Calculated properties

1. hexagonal TlMgF3(10-10) slab (space group P63/mmc): r²SCAN γ_surf 0.47 J/m2
2. CeCo3Cu2 (space group P6/mmm), (21-31) surface: RPBE γ_surf 1.42 J/m2
3. YAg16Ga7B8S32 (space group I-4), (102) surface: r²SCAN γ_surf 0.40 J/m2
4. orthorhombic Y2Ni2Al(001) slab (space group Immm), spin polarization neglected: r²SCAN γ_surf 1.26 J/m2
5. NiZn4 (space group I4/m), (231) surface, no spin: r²SCAN γ_surf 1.13 J/m2
6. trigonal BaZrTeO6(10-13) slab (space group P-31c): r²SCAN (remark: may be polar) γ_surf 0.97 J/m2
7. cubic PbPtTe(211) slab (space group P213): r²SCAN γ_surf 0.66 J/m2
8. orthorhombic LaPm2Si4(001) slab (space group Immm): r²SCAN γ_surf 0.96 J/m2